Simulation summary

Compound & Symmetry & System & Theory & Result & lab value \\
\hline
ZrTi3C4 & R-3m & - & r2SCAN & energy of formation -0.93 eV per atom & - \\
CuTeCl$_{5}$ & C2 & - & HSE06+D3 & net moment 0.00 μB per atom & - \\
silver iodide & P3$_{2}$21 & - & r2SCAN+D4 & net moment 0.00 μB per atom & - \\
Ba$_{2}$LaAg$_{5}$Se$_{6}$ & C2/m & (100) face & r2SCAN+rVV10 & surface energy 0.66 J/m² & - \\
α-CF4 & C2/c & - & HSE06 & computed band gap 11.82 eV & - \\
Ga$_{5}$As$_{5}$H$_{5}$I$_{2}$BrCl$_{2}$ & P3m1 & - & r2SCAN & computed Kane energy of the transition across the least direct gap 0.87 eV & - \\
Ti$_{2}$SnB & P6$_{3}$/mmc & - & r2SCAN & energy of formation -0.56 eV per atom & - \\
calcite-type gallium borate & - & - & HSE06 & computed band gap 6.36 eV & - \\
IrSiS & P2$_{1}$/c & (100) face & r2SCAN+rVV10 & surface energy 1.06 J/m² & - \\
ScNi$_{4}$In & F$\bar{4}$3m & - & r2SCAN & shear modulus 70 GPa; Young's modulus 184 GPa & - \\
Y$_{3}$Ta$_{3}$NiOsIr$_{4}$Sb$_{6}$ & Pmm2 & (010) face, no spin & r2SCAN & ionization potential 3.83 eV & - \\
ZnGa2SnN4 & P-42m & - & Slack's formula on r2SCAN's elastic constants & lattice thermal conductivity at 300 K by Slack's formula 15.5 W/(m K) & - \\
Ga$_{5}$P$_{3}$Se$_{3}$ & Pmm2 & - & r2SCAN+rVV10 & energy of formation -0.59 eV per atom & - \\
calcium pyrovanadate & C2/m & - & r2SCAN & energy of formation -3.02 eV per atom & Ca2V2O7 (P-1): formation enthalpy -3083.4 kJ/mol (298 K) \\
Os$_{4}$AlSi$_{3}$ & R3 & (10$\bar{1}$1) face & r2SCAN & surface energy 2.55 J/m² & - \\
GaN$_{3}$ & I4/mcm & - & HSE06 & computed band gap 1.29 eV & - \\